Within r2SCAN+rVV10 shifted to the HSE06 gap, monoclinic Cd₂Cs₂PbSe₄ [#12] is found to have a refractive index at long wavelengths of 2.45, an electronic permittivity of 6.01, a refractive index at 589 nm of 2.66, a birefringence at long wavelengths of 0.069, a birefringence at 589 nm of 0.089 and an onset of direct absorption at 1 per μm of 2.74 eV.
Rb2CdVCl6 [Fm-3m] was studied in r2SCAN+U+rVV10 shifted to the HSE06 gap, where its refractive index at long wavelengths equals 1.75, its electronic permittivity equals 3.06, its refractive index at 589 nm equals 1.77, its Abbe number equals 40, its onset of direct absorption at 1 per μm equals 5.42 eV and its calculated onset above band gap equals 2.48 eV.
Within r2SCAN+rVV10 shifted to the HSE06 gap, monoclinic C₁₂H₁₆N₂O₄Se [#5] is found to have a refractive index at long wavelengths of 1.71, an electronic permittivity of 2.92, a refractive index at 589 nm of 1.74, a birefringence at long wavelengths of 0.203, a birefringence at 589 nm of 0.226 and a Abbe number of 30.
monoclinic Cl₇PuTl₄ [#12] was studied in r2SCAN+rVV10 shifted to the HSE06 gap, where its refractive index at long wavelengths equals 1.86, its electronic permittivity equals 3.48, its refractive index at 589 nm equals 1.90, its birefringence at long wavelengths equals 0.051, its birefringence at 589 nm equals 0.056 and its Abbe number equals 39.
Within r2SCAN+rVV10 shifted to the HSE06 gap, C12H10Br2CdN4S4 [P21212] is found to have a refractive index at long wavelengths of 1.92, an electronic permittivity of 3.70, a refractive index at 589 nm of 1.99, a birefringence at long wavelengths of 0.197, a birefringence at 589 nm of 0.229 and a Abbe number of 19.
orthorhombic BiCuS₃Sr [#63] was studied in r2SCAN shifted to the HSE06 gap, where its refractive index at long wavelengths equals 2.81, its electronic permittivity equals 7.87, its refractive index at 589 nm equals 3.10, its birefringence at long wavelengths equals 0.171, its birefringence at 589 nm equals 0.317 and its onset of direct absorption at 1 per μm equals 2.51 eV.
Within r2SCAN+rVV10 shifted to the HSE06 gap, monoclinic C₆H₄KNO₃ [#14] is found to have a refractive index at long wavelengths of 1.89, an electronic permittivity of 3.58, a refractive index at 589 nm of 2.08, a birefringence at long wavelengths of 0.459, a birefringence at 589 nm of 0.781 and an onset of direct absorption at 1 per μm of 2.69 eV.
Within r2SCAN+rVV10 shifted to the HSE06 gap, C30H34Co2N4O8 [P-1] is found to have a refractive index at long wavelengths of 1.69, an electronic permittivity of 2.84, a refractive index at 589 nm of 1.71, a birefringence at long wavelengths of 0.170, a birefringence at 589 nm of 0.187 and a Abbe number of 35.